ZnFe<sub>3</sub> (Fm-3m)
functional: OFR2
formation energy: 0.07 eV per atom